First-principles data

| Crystal | Case | Theory | Remark | Result |
|---|---|---|---|---|
| H3O⁺-assisted Ge–O bond scission of GeH3-OH by aqueous HF | microsolvated by 3 additional H2O, c(preassociated etchant) = 1 mol/L, associative path | ωB97M-V/SMD//B3LYP-D4 | this method missed its lab check; in ωB97M-V/SMD it lies below a neighboring minimum, so is no barrier from that side | free energy of TS1 (Ge–F formation with H transfer) relative to the isolated reactants at 25 °C 11.1 kJ mol⁻¹ |
| aqueous Si(OSiH3)2(GeH3)-GeH3 + HO2⁻ reaction (oxidation at the Si–Ge bond, cluster model of SiGe under native oxide) | explicit solvation by 3 extra waters, 1 molar etchant, oxidation in more than one elementary step | ωB97M-V/C-PCM//B3LYP-D4 | this method missed its lab check; no saddle was found, so a constrained structure stands in for it | relative Gibbs energy of TS1 (Si-O formation, 25 °C, separated reactants taken as zero) 37.3 kJ mol⁻¹ |
| aqueous cleavage of the Si-O bond of Si(CH3)(OH)2-OSiH3 (a cluster model of a low-k organosilicate) by water (helped by H2PO4⁻) | 3 additional explicit H₂O, etchant at 1 mol L⁻¹, associative reaction path | r²SCAN-D4/SMD//B3LYP-D4 | this method missed its lab check; in ωB97M-V/SMD it lies below a neighboring minimum, so is no barrier from that side | free energy of TS1 (Si–O formation with H transfer) relative to the isolated reactants at 25 °C 61.7 kJ mol⁻¹; Gibbs free energy of TS2 (Si–O bond cleavage with H transfer) relative to the separated reactants at 25 °C 72.6 kJ mol⁻¹ |
| rupture of the Si–N bond of SiF3-N(SiH3)2 (a molecular model of silicon nitride) by the OH⁻ anion together with the N(CH3)4⁺ cation in water | microsolvated by 3 additional H2O, c(preassociated etchant) = 1 mol/L, associative path | ωB97M-V/C-PCM//B3LYP-D4 | this method missed its lab check; no saddle was found, so a constrained structure stands in for it | free energy of TS1 (Si–O formation with H transfer) relative to the isolated reactants at 25 °C 29.1 kJ mol⁻¹ |
| OH⁻-induced splitting of GeF3-SnH3 (GeSn model cluster) at its Ge–Sn bond under aqueous conditions | 3 additional explicit H₂O, etchant at 1 mol L⁻¹, associative reaction path | LC-ωPBE-D3(BJ)/SMD//B3LYP-D4 | this method missed its lab check; no saddle was found, so a constrained structure stands in for it | free energy of TS1 (Ge–O formation with H transfer) relative to the isolated reactants at 25 °C 41.3 kJ mol⁻¹ |
| Si–H bond-breaking reaction of SiF3-H with HF in water | 3 additional explicit H₂O, etchant at 1 mol L⁻¹, associative reaction path | r²SCAN-D4/SMD//B3LYP-D4 | this method missed its lab check; in ωB97M-V/SMD it lies below a neighboring minimum, so is no barrier from that side | G(TS1) − ΣG(isolated reactants) at 25 °C (Si–F bond formation and 2 H transfers) 20.4 kJ mol⁻¹ |
| H3O⁺-mediated Si–C bond hydrolysis in SiF3–CH3 (low-k SiCOH cluster model) in aqueous solution | 1 further explicit water, etchant at 1 mol/L, associative path | LC-ωPBE-D3(BJ)/SMD//B3LYP-D4 | this method missed its lab check; no saddle was found, so a constrained structure stands in for it; in ωB97M-V/SMD it lies below a neighboring minimum, so is no barrier from that side; with so few waters the separated reactants lie too high, so the etchant seems too reactive | relative Gibbs energy of TS1 (Si-O formation, 25 °C, separated reactants taken as zero) 79.6 kJ mol⁻¹ |
| aqueous oxidation of the Si-H bond of Si(SiH3)(CH3)(OH)-H (a cluster model of silicon with carbon) by H2O2 | explicit solvation by 3 extra waters, 1 molar etchant, oxidation in more than one elementary step | LC-ωPBE-D3(BJ)/SMD//B3LYP-D4 | this method missed its lab check; in ωB97M-V/SMD it lies below a neighboring minimum, so is no barrier from that side | G(TS1) − ΣG(isolated reactants) at 25 °C (Si–O bond formation and 2 H transfers) 91.9 kJ mol⁻¹ |